We ran r2SCAN on the Au_Zn[0] defect in Zr3PtNiAuZn3 (space group P3) (27-atom supercell) and found that its mean outward shift of the defect site's first shell of neighbours is 0.037 Å and its largest shift of a host atom is 0.128 Å. When the V_Rh[0] defect (site 3 of 3) in Sr3Rh8B6 (space group Fmmm) (34-atom supercell) is calculated with r2SCAN, the mean outward shift of the defect site's first shell of neighbours is -0.016 Å and the largest shift of a host atom is 0.051 Å.